Calculated properties

* adsorbed COOH on Ru(0001) (cyclopentadienyl precoverage 1.9 nm⁻²), 1.59 nm² cell: r2SCAN+rVV10//rev-vdW-DF2 (remark: the same calculation in rev-vdW-DF2 missed its lab check on clean surfaces; the clean surface's cell may differ in width) change in adsorption energy from the clean surface (positive if weaker) -0.10 eV
* N<sub>2</sub>(ads) on O-precovered Rh(111) with an O areal density of 9.9 × 10^14 cm⁻², 1.01 nm² cell: r2SCAN+rVV10//rev-vdW-DF2 (remark: the same calculation in rev-vdW-DF2 missed its lab check on clean surfaces; the search may have missed a lower arrangement of the layer; the slab's lower magnetic state isn't used; it binds differently on the clean surface) change in adsorption energy from the clean surface (positive if weaker) 0.59 eV
* MoBr<sub>4</sub>(ads) on I-precovered Mo(110) with an I areal density of 5.3 × 10^14 cm⁻², 1.12 nm² cell: RPBE//rev-vdW-DF2 (remark: the same calculation in rev-vdW-DF2 missed its lab check on clean surfaces; the layer rearranges into a higher form than its reference, and a lower one may exist; an adsorbed state may be short-lived; it may split as it lands) change in adsorption energy from the clean surface (positive if weaker) 3.65 eV